Ba3NiO5 [I4/mcm] by r2SCAN+U -> maximum local moment m_max 1.92 μB, net magnetization 0.30 T, Fermi-level spin polarization magnitude 100 %